tetragonal CsMn2SbS (space group I4mm)
functional: r2SCAN+rVV10
volume: 27.1 Å³/atom

triclinic Cs2CrP2 (space group P-1)
functional: HSE06+D3
volume: 31.2 Å³/atom

MAX phase Zr2BSe, spin-restricted
functional: GGA-PBE
volume: 17.6 Å³/atom

orthorhombic KSbF6 (space group Cmcm)
functional: GGA-PBE
volume: 27.4 Å³/atom